Simulation summary

- Au5Sn (C2): PBEsol Au-site bond length averaged over the 12 nearest neighbours 2.935 Å
- intermetallic Au₂Al (P2₁/m): PBEsol Au-site bond length averaged over the 12 nearest neighbours 2.935 Å